Q: What does r2SCAN give for SrFeSn2Ge in I4mm?
A: The average DOS within approximately ±0.2 eV of the Fermi level is 0.563 states/eV per atom, the spin polarisation of the electronic states near the Fermi level is -43.91 %, the Hill-averaged shear modulus GH is 23.69 GPa, the aggregate Young's modulus Y (VRH) is 62.10 GPa, the elastic stiffness c11 is 88.83 GPa and the elastic stiffness c12 is 37.77 GPa.